First-principles data

AlCuI₄ (C2/m) was studied in PBE+D3(BJ) (remark: without LO-TO splitting), where its highest optical phonon frequency at Γ equals 285 cm⁻¹.
Within WC, a neutral Bi vacancy (7-fold site) in Sc2GaBi3 (P-6m2) (24-atom cell) is found to have a mean density of states in a window of roughly ±0.4 eV centred on E_F of 0.594 states/eV per atom.
Within PET-MAD-S 1.6 (machine-learned potential), AsGa₅P₄ (Cm) is found to have a formation energy per atom of -0.50 eV per atom.
Within DFT-LDA, a (112̄0)-oriented surface of CdFPZn (P6̄m2) (8.1 Å slab) is found to have a calculated E_g (direct) of 1.133 eV.